Computed values

SrCoGe2 (R-3m, #166), Va_{Co} (q = 0) center, 32-atom supercell, elemental reference states; PET-OMat-S (machine-learned potential); formation energy: 0.77 eV
CaY2Te3(11-20) surface (P-3m1, #164), film 4.4 angstroms in thickness; vdW-DF2; density of states within about 0.2 eV of the Fermi level: 0.769 states/eV per atom
TiClI2 (Ama2), Hf substituting for Ti, 1 in 8; r2SCAN+rVV10 (remark: doubtful: the cells may differ in a second way, such as a distortion that only some of them made, so their differences needn't come from the stated change); substitution energy: -1.03 eV
Li2MgCoF6 (R3, #146); hybrid DFT (HSE06); calculated widest gap near the Fermi level: 5.236 eV; calculated gap between filled and empty levels: 5.236 eV; largest spin moment on one atom: 2.727 μB
TiMo2S6 (Cm, #8), Sb_{Mo} center (site 2 of 2), 1 out of 6; rVV10; substitution energy: 3.76 eV
Ti5NbCo6 (C2/m, #12), Fe_{Co} center (next to 5 Co, 2 Nb and 6 Ti), 1 out of 12; BEEF-vdW; density of states within about 0.4 eV of the Fermi level: 0.955 states/eV per atom
SnGe3SeTe3 (R3m, #160), Va_{Ge} (q = 0) center (site 2 of 3), 32-atom host supercell; DFT (r2SCAN); mean outward shift of the defect site's first shell of neighbours: 0.128 Å; largest shift of a host atom: 0.390 Å
BaRu2Ge2(100) surface (Fddd, #70), film 9.5 angstroms in thickness; MACE-MPA-0 (machine-learned potential); surface energy: 1.18 J/m²
Ca5Ir3S9O3 (P-62m, #189); hybrid DFT (HSE06) (remark: doubtful: the cell and its end members may not have kept one structure); energy of mixing from Ca5Ir3O12 and Ca5Ir3S12 in the P-62m structure: 159.9 meV/atom
In3GaAs2Sb2(100) surface (C2/m, #12), film 6.7 angstroms in thickness; DFT-PBEsol; surface energy: 0.70 J/m²
Pd2SeS (P42, #77); OFR2; calculated band gap: 0.00 eV
ZrMnRh2 (P4/mmm, #123), Rh_{Mn} (q = 0) center, 32-atom host supercell; DFT (r2SCAN) (remark: not the ground state); density of states within about 0.4 eV of the Fermi level: 0.409 states/eV per atom; spin polarisation near the Fermi level: -0.93 %; net spin moment of the cell: 33.72 μB
MgHoSn (I4/mmm); DFT (r2SCAN); volume: 25.5 Å³ per atom
ScPtPdIn(110) surface (F-43m, #216), film 6.9 angstroms in thickness; r2SCAN+SOC; work function: 4.19 eV
InGaPSb (Pmm2, #25); DFT (r2SCAN); volume: 27.1 Å³ per atom
cubic CaSiO3 perovskite; hybrid DFT (HSE06); calculated widest gap near the Fermi level: 5.897 eV; calculated gap between filled and empty levels: 5.897 eV